Computed values

Q: What does r2SCAN give for MnNi2 (space group Pnma) (on the lattice of MnPd2)?
A: The near-Fermi-level density of states (DOS, window half-width ≈ 0.4 eV) is 1.037 states/eV per atom, the spin polarization ratio near the Fermi energy is -30.64 % and the max. atomic spin moment m<sub>s</sub> is 4.196 μ_B.

Task: estimate the HSE06+BSE result for hexachlorobenzene (C<sub>6</sub>Cl<sub>6</sub>).
Answer: binding energy E<sub>bind</sub> of the lowest momentum-direct exciton 1.702 eV and real part of the complex refractive index at 589 nm with excitonic effects 1.915